DFT-r2SCAN predicts that CsRbPdBrCl5 in #44 has an avg. NN distance (Br) of 2.473 Å. DFT-PBE gives mixed-valence perovskite CsAuBr3 (remark: doubtful) an avg. NN distance (Br) of 2.506 Å.